Calculations on zinc tin phosphide (ZnSnP<sub>2</sub>) (space group P-4m2, #115) (at 4 GPa) with PBEsol yield a volume of 21.2 Å³ per atom. With PBEsol, we obtain for Ag2InGaSe4 (space group I-4) a volume of 25.8 Å³ per atom. With rVV10, we obtain for P<sub>4</sub>O<sub>2</sub>S<sub>2</sub>TeSe (space group Cm, #8) a volume of 20.2 Å³ per atom. Calculations on Sc<sub>2</sub>Au<sub>2</sub>CuAg (space group I4/mmm, #139) with BEEF-vdW yield a volume of 18.4 Å³ per atom. Calculations on ZrAlB4 (space group Pmma) (2 + 2 superlattice) with PET-MAD-S 1.6 (machine-learned potential) yield a volume of 9.7 Å³ per atom. Calculations on Nb<sub>4</sub>Se<sub>5</sub>STe<sub>2</sub> (space group P1, #1) with HSE06+D3(BJ) yield a volume of 21.2 Å³ per atom. With WC, we obtain for ScPbIO<sub>6</sub> (space group P312, #149) a volume of 14.8 Å³ per atom. With HSE06, we obtain for BaCu2 (space group Cmmm) a volume of 25.8 Å³ per atom.